First-principles data

Formula & Case & Theory & Remark & Lateral kinetic energy of the reflected Cl (as it comes clear) [eV] \\
\hline
pristine molybdenum (110) surface & one impact of a neutral 5 eV Cl atom, perpendicular incidence, nominal impact point 0.1 Å from the topmost Mo, incidence axis 0.10 Å from Mo in the top layer and 1.47 Å from Mo 2.1 Å below that layer, Ts = 0 K & r2SCAN molecular dynamics & not checked against measurements; one trajectory, not a mean & 0.15 \\